DFT results

According to DFT-r2SCAN, EuGe39Se32S8 [P1, #1] has a bulk modulus B of 20 GPa.